Simulation summary

bare Cu(111), ordered monolayer of the thiol C6HF5S (R-SH → RS* + ½ H2, R = pentafluorophenyl), 3.64 molecules per nm², 2 per cell by optB88-vdW on rev-vdW-DF2 geometries (remark: not checked against measurements; noisy by about 0.05 eV) → work function of the uncoated surface 5.09 eV